Calculated properties

Crystal, Case, Theory, Remark, Result
Ti in place of Ni at the interface of NiSi2(001) on Si(001), 1.69×10¹⁴ per cm², HSE, another sort of site lies lower; an idealized interface; the same calculation in r2SCAN failed its lab check, segregation energy (from the interior of NiSi2) 0.18 eV; shift of the electron barrier (doped less clean) -0.05 eV
interstitial O at the GaP/Si(001) interface, 1.69×10¹⁴/cm², r²SCAN, -, segregation energy (from the interior of Si) -0.20 eV; segregation energy (from the interior of GaP) -1.60 eV; partition energy (inside GaP less inside Si) 1.40 eV; shift of the band offsets (GaP less Si) 0.05 eV
O as an interstitial at the interface of TiGe2(010) on Ge(001), 1.24×10¹⁴ per cm², r²SCAN, another sort of site lies lower; the contact is strongly strained; an idealized interface; this method failed its lab check, segregation energy (from the interior of Ge) -2.18 eV; segregation energy (from the interior of TiGe2) -1.91 eV; partition energy (inside TiGe2 less inside Ge) -0.27 eV
interstitial F at the Si0.5Ge0.5/Si(110) interface, 1.19×10¹⁴/cm², r²SCAN, the alloy is an ordered stand-in, segregation energy (from the interior of Si) -0.05 eV; segregation energy (from the interior of Si0.5Ge0.5) 0.01 eV; partition energy (inside Si0.5Ge0.5 less inside Si) -0.06 eV
Si→C substitution at the NiSi2(110)/Si(110) junction interface, 1.59×10¹⁴/cm², r²SCAN, another sort of site lies lower; an idealized interface; this method failed its lab check, segregation energy (from the interior of Si) -0.28 eV; segregation energy (from the interior of NiSi2) -2.79 eV; partition energy (inside NiSi2 less inside Si) 2.52 eV; shift of the electron barrier (doped less clean) 0.04 eV
Si→Se substitution at the TiN(001)/Si(001) junction interface, 1.35×10¹⁴/cm², HSE, a lone dopant may differ; an idealized interface; the same calculation in r2SCAN failed its lab check, segregation energy (from the interior of Si) -3.16 eV
Fe in place of Ga or In at the interface of In0.25Ga0.75As on GaAs(001), 1.56×10¹⁴ per cm², r²SCAN, -, segregation energy (from the interior of GaAs) -0.12 eV; segregation energy (from the interior of In0.25Ga0.75As) 0.01 eV; partition energy (inside In0.25Ga0.75As less inside GaAs) -0.13 eV; shift of the band offsets (In0.25Ga0.75As less GaAs) 0.02 eV
Zr replacing Ti at the interface between C49-TiSi2(021) and Si(110), 1.19×10¹⁴/cm², r²SCAN, the contact is strongly strained; an idealized interface; this method failed its lab check, segregation energy (from the interior of C49-TiSi2) -0.64 eV